Computed values

r²SCAN + transition-state theory gives oxygen vacancy in amorphous indium–gallium oxide (In:Ga atomic ratio 1:2) (sample #4, 180 atoms) (remark: a learned potential made the glass; not checked against measurements; corrected for the glass's own relaxation) an activation energy Ea for diffusion of the defect with charge +2 between 100 and 400 °C of 1.05 eV and a common logarithm of the pre-exponential diffusion constant D₀ in cm² s⁻¹, charge state +2, 100 to 400 °C of -2.2.
HSE06 + transition-state theory with r²SCAN prefactors predicts that oxygen vacancy in amorphous indium–zinc oxide (In:Zn atomic ratio 2:1) (sample #2, 168 atoms) (remark: a learned potential made the glass; not checked against measurements) has an activation energy Ea for diffusion of the defect with charge +2 between 100 and 400 °C of 1.02 eV and a common logarithm of the pre-exponential diffusion constant D₀ in cm² s⁻¹, charge state +2, 100 to 400 °C of -1.3.
HISS + transition-state theory with r²SCAN prefactors predicts that hydrogen interstitial defect in a-Ga-Zn-O, Ga/Zn = 2/1 (sample #8, 168 atoms) (remark: a learned potential made the glass; the activation energy is too high, to judge by measurements) has an activation energy Ea for diffusion of the defect with charge +1 between 100 and 400 °C of 1.45 eV and a common logarithm of the pre-exponential diffusion constant D₀ in cm² s⁻¹, charge state +1, 100 to 400 °C of -0.9.
HISS + transition-state theory with r²SCAN prefactors predicts that an O vacancy in amorphous Ga-Zn oxide (Ga:Zn = 1:1) (mean over samples) (remark: a learned potential made the glass; not checked against measurements) has an activation energy Ea for diffusion of the defect with charge +2 between 100 and 400 °C of 1.99 eV.
r²SCAN + transition-state theory gives oxygen vacancy in amorphous indium–gallium oxide (In:Ga atomic ratio 3:1) (sample mean) (remark: a learned potential made the glass; not checked against measurements) an activation energy Ea for diffusion of the defect with charge +2 between 100 and 400 °C of 1.39 eV.
HSE06 + transition-state theory with r²SCAN prefactors gives O-site vacancy in an amorphous InGaZnO₄ model cooled at 3 K/ps (sample #8, 168 atoms) (remark: a learned potential made the glass; not checked against measurements; corrected for the glass's own relaxation) an activation energy Ea for diffusion of the defect with charge +2 between 100 and 400 °C of 1.62 eV and a common logarithm of the pre-exponential diffusion constant D₀ in cm² s⁻¹, charge state +2, 100 to 400 °C of -1.7.
HSE06 + transition-state theory with r²SCAN prefactors gives oxygen vacancy in amorphous indium–gallium–zinc oxide (In:Ga:Zn atomic ratio 10:1:1) (sample #4, 177 atoms) (remark: a learned potential made the glass; not checked against measurements; a lower path may be missing) an activation energy Ea for diffusion of the defect with charge +2 between 100 and 400 °C of 1.21 eV and a common logarithm of the pre-exponential diffusion constant D₀ in cm² s⁻¹, charge state +2, 100 to 400 °C of -2.0.
HSE06 + transition-state theory with r²SCAN prefactors gives amorphous indium gallium zinc oxide (In:Ga:Zn = 3:1:2 in atomic ratio) with interstitial hydrogen (sample #7, 168 atoms) (remark: a learned potential made the glass; the activation energy is too high, to judge by measurements) an activation energy Ea for diffusion of the defect with charge +1 between 100 and 400 °C of 1.38 eV and a common logarithm of the pre-exponential diffusion constant D₀ in cm² s⁻¹, charge state +1, 100 to 400 °C of -0.5.
DD-PBE0 + transition-state theory with r²SCAN prefactors predicts that amorphous indium gallium zinc oxide (In:Ga:Zn = 5:1:3 in atomic ratio) with interstitial hydrogen (sample #2, 168 atoms) (remark: a learned potential made the glass; the activation energy is too high, to judge by measurements) has an activation energy Ea for diffusion of the defect with charge +1 between 100 and 400 °C of 1.64 eV and a common logarithm of the pre-exponential diffusion constant D₀ in cm² s⁻¹, charge state +1, 100 to 400 °C of -0.1.
HISS + transition-state theory with r²SCAN prefactors gives oxygen vacancy in amorphous indium–gallium–zinc oxide (In:Ga:Zn atomic ratio 1:3:2) (sample #6, 168 atoms) (remark: a learned potential made the glass; not checked against measurements) an activation energy Ea for diffusion of the defect with charge +2 between 100 and 400 °C of 1.90 eV and a common logarithm of the pre-exponential diffusion constant D₀ in cm² s⁻¹, charge state +2, 100 to 400 °C of -2.5.
HSE06 + transition-state theory with r²SCAN prefactors gives oxygen vacancy in amorphous indium–gallium–zinc oxide (In:Ga:Zn atomic ratio 5:1:6) (sample #4, 162 atoms) (remark: a learned potential made the glass; not checked against measurements) an activation energy Ea for diffusion of the defect with charge +2 between 100 and 400 °C of 1.29 eV and a common logarithm of the pre-exponential diffusion constant D₀ in cm² s⁻¹, charge state +2, 100 to 400 °C of -1.2.
DD-PBE0 + transition-state theory with r²SCAN prefactors predicts that interstitial H in amorphous In-Ga-Zn oxide (In:Ga:Zn = 2:1:1) (171-atom sample no. 3) (remark: a learned potential made the glass; the activation energy is too high, to judge by measurements; the highest saddle's energy is only estimated) has an activation energy Ea for diffusion of the defect with charge +1 between 100 and 400 °C of 1.49 eV and a common logarithm of the pre-exponential diffusion constant D₀ in cm² s⁻¹, charge state +1, 100 to 400 °C of 0.1.
DD-PBE0 + transition-state theory with r²SCAN prefactors predicts that oxygen vacancy in amorphous indium–gallium–zinc oxide (In:Ga:Zn atomic ratio 1:4:1) (sample #5, 174 atoms) (remark: a learned potential made the glass; not checked against measurements; the highest saddle's energy is only estimated) has an activation energy Ea for diffusion of the defect with charge +2 between 100 and 400 °C of 1.62 eV and a common logarithm of the pre-exponential diffusion constant D₀ in cm² s⁻¹, charge state +2, 100 to 400 °C of -0.5.
HSE06 (relaxed in HSE06) + transition-state theory with r²SCAN prefactors gives oxygen vacancy in amorphous indium–zinc oxide (In:Zn atomic ratio 5:1) (sample #4, 174 atoms) (remark: a learned potential made the glass; not checked against measurements; corrected for the glass's own relaxation) an activation energy Ea for diffusion of the defect with charge +2 between 100 and 400 °C of 1.21 eV and a common logarithm of the pre-exponential diffusion constant D₀ in cm² s⁻¹, charge state +2, 100 to 400 °C of -2.1.
r²SCAN + transition-state theory gives amorphous indium gallium zinc oxide (In:Ga:Zn = 2:2:1 in atomic ratio) with interstitial hydrogen (sample #7, 168 atoms) (remark: a learned potential made the glass; the activation energy is too high, to judge by measurements) an activation energy Ea for diffusion of the defect with charge +1 between 100 and 400 °C of 1.17 eV and a common logarithm of the pre-exponential diffusion constant D₀ in cm² s⁻¹, charge state +1, 100 to 400 °C of -1.4.
r²SCAN + transition-state theory gives oxygen vacancy in amorphous gallium–zinc oxide (Ga:Zn atomic ratio 1:5) (sample #3, 150 atoms) (remark: a learned potential made the glass; not checked against measurements) an activation energy Ea for diffusion of the defect with charge +2 between 100 and 400 °C of 1.67 eV and a common logarithm of the pre-exponential diffusion constant D₀ in cm² s⁻¹, charge state +2, 100 to 400 °C of -2.0.